According to PBEsol, Be2HgSSe2 [Cmc21] has a mean atomic volume of 19.1 Å3/atom.
According to MACE-MPA-0 (machine-learned potential), Sc2MoS [R-3m] has a mean atomic volume of 18.7 Å3/atom.
At the HSE06 level, Cr4GeC2As [P-6m2, hexagonal] (remark: doubtful) shows a mean atomic volume of 12.5 Å3/atom.
At the PBEsol level, InGa6P3As4 [R3m] (+3% biaxial strain in the (0001) plane) shows a mean atomic volume of 23.3 Å3/atom.